r2SCAN predicts that Li2MgTiO4 (I-4m2) has a V/N of 9 A^3/atom.

r2SCAN predicts that a (11-20)-oriented Al2Au2BaMg surface (P-3m1) (4.5 Å film) has a N(E) within ~0.2 eV of E_F of 0.513 states/eV per atom.

When SZn (P63mc) is measured, the band gap is 3.91 eV (2H, 2 K, gap at Gamma). evGW0@PBEsol predicts that 2H-SZn has a calculated max. energy gap near E_F of 3.327 eV and a calculated E_LUMO − E_HOMO of 3.327 eV.

r2SCAN gives neutral v_{Au} (6-fold site) in AgAu7Ga2Sb2 (I4/mmm) (24-atom cell) a mean radial shift ⟨Δr⟩ of the defect's first neighbours (negative if inward) of -0.212 Å and a maximum host-atom displacement Δr_max of 1.045 Å.

HSE06 gives neutral v_{N} (next to 3 In and 3 Sc) in In2N6Sc3Y (P-3m1) (36-atom cell) a calculated max. energy gap near E_F of 1.279 eV and a calculated E_LUMO − E_HOMO of 0.000 eV.

DD-r2SCANH predicts that Ca_{Ba} in Ba2BiI (R-3m) (1 in 14) has a calculated max. energy gap near E_F of 1.863 eV and a calculated E_LUMO − E_HOMO of 1.863 eV.

SOGGA gives a (101)-oriented CoSn4 surface (P4/nbm) (8.3 Å film) (remark: doubtful: it includes the strain energy of another functional's geometry) a surface energy per unit area of 0.9 J/m2.

PBEsol predicts that BCCuY (P4/nmm) has a N(E) within ~0.2 eV of E_F of 0.273 states/eV per atom, a modulus of rigidity (Hill average) of 87.39 GPa, a polycrystalline Young's modulus (Hill) of 219.3 GPa, a single-crystal elastic constant C11 of 259.8 GPa, a single-crystal elastic constant C12 of 106.9 GPa and a single-crystal elastic constant C13 of 85.14 GPa.

rVV10 predicts that an ultrathin sheet of ordered W0.75Mo0.25STe (Cm) (1 layer) has an electron affinity χ of 3.9 eV.

LDA predicts that a (110)-oriented NbTi surface (Pm-3m) (4.6 Å film) (remark: doubtful: it includes the strain energy of another functional's geometry) has a surface energy per unit area of 2.2 J/m2.

r2SCAN gives NiC4N6 (P42/mnm) an a-axis length of 6.658 Å and a lattice parameter c of 7.285 Å.

In experiments on Fe3Al (Fm-3m), the ordered moment is 2.14 μB (for Fe, Fe I site). revTPSS gives Fe3Al (Fm-3m) a N(E) within ~0.4 eV of E_F of 0.938 states/eV per atom, a DOS spin polarization near E_F of -45.13 % and a largest local spin magnetic moment μ_spin of 2.375 Bohr magnetons.